Computed values

CuV2Ti (space group F-43m) by DFT (PBEsol) -> Debye temperature from elastic wave velocities 400.2 K
Mg2SeTe (space group R-3m) by hybrid DFT (HSE06) -> Debye temperature from elastic wave velocities 333.7 K
In5NAs4 (space group Imm2) by PET-OMat-S (machine-learned potential) -> Debye temperature from elastic wave velocities 242.0 K
AlVO2 (space group R-3m) by DFT (PBEsol) -> Debye temperature from elastic wave velocities 695.4 K
CaGeTe2 (space group R-3m) by DFT (PBEsol) -> Debye temperature from elastic wave velocities 254.4 K
RhLiTe2 (space group P-3m1) by DFT (PBEsol) -> Debye temperature from elastic wave velocities 257.4 K
ZnLiSH (space group R-3m) by DFT (PBEsol) -> Debye temperature from elastic wave velocities 382.5 K
Al3ZrHf2 (space group Cmmm) by hybrid DFT (HSE06) -> Debye temperature from elastic wave velocities 367.8 K
RbCsSc2Se4 (space group P-6m2) by DFT (LDA) -> Debye temperature from elastic wave velocities 269.1 K
ZnMg3Hg3Se7 (space group R3) by PET-OMat-S (machine-learned potential) -> Debye temperature from elastic wave velocities 191.0 K
Ga2CdSiAs4 (space group I-42m) by DFT (PBEsol) -> Debye temperature from elastic wave velocities 313.1 K
AlIn2Sc3N6 (space group P-3m1) by DFT (PBEsol) -> Debye temperature from elastic wave velocities 661.0 K
MoAs2 (space group C2/m), at 20 GPa by DFT (PBEsol) -> Debye temperature from elastic wave velocities 493.4 K
MgNi2In (space group P4/mmm) by PET-OMat-S (machine-learned potential) -> Debye temperature from elastic wave velocities 308.8 K
CaRb2Cl2I2 (space group I4/mmm) by DFT (PBEsol) -> Debye temperature from elastic wave velocities 151.8 K
CuRhIr2 (space group I-4m2) by DFT (PBEsol) -> Debye temperature from elastic wave velocities 401.6 K
Sn3ZrS8 (space group R-3m) by DFT (PBEsol) -> Debye temperature from elastic wave velocities 278.9 K
MgCd4Se5 (space group I-4m2) by BEEF-vdW -> Debye temperature from elastic wave velocities 186.7 K
CsRbZn2As2 (space group P-3m1) by DFT (PBEsol) -> Debye temperature from elastic wave velocities 236.0 K
Pt5Ru (space group Cmmm) by DFT (PBEsol) -> Debye temperature from elastic wave velocities 312.4 K
FeZr2Ge (space group P2_1/m) by DFT (PBEsol) -> Debye temperature from elastic wave velocities 344.6 K
Pb3S2BrCl (space group Cm) by PET-OMAD-S (machine-learned potential) -> Debye temperature from elastic wave velocities 125.8 K
SnZnHfSc (space group P4mm) by DFT (PBEsol) -> Debye temperature from elastic wave velocities 246.5 K
B19 PtV (space group Pmma) by DFT (PBEsol) -> Debye temperature from elastic wave velocities 413.1 K
Ba3S2Se (space group P-3m1) by DFT (LDA) -> Debye temperature from elastic wave velocities 244.6 K
Al5GaAs5Sb (space group P3m1) by DFT (PBEsol) -> Debye temperature from elastic wave velocities 347.3 K
Ba2SH2 (space group I4/mmm) by DFT (PBEsol) -> Debye temperature from elastic wave velocities 234.6 K
SnGa2MgAs4 (space group I-42m) by DFT (PBEsol) -> Debye temperature from elastic wave velocities 278.8 K
Rb2NaLiS2 (space group P-4m2) by DFT (PBEsol) -> Debye temperature from elastic wave velocities 242.8 K
CuAu-ordered CuInS2 (space group P-4m2) by optB88-vdW -> Debye temperature from elastic wave velocities 267.4 K; vs expt.: CuInS2 (chalcopyrite, I-42d): Debye temperature 264 K
NiRh2Zr (space group P4/mmm) by DFT (PBEsol) -> Debye temperature from elastic wave velocities 442.5 K
HgNaSbS4 (space group I-4) by DFT (PBEsol) -> Debye temperature from elastic wave velocities 106.1 K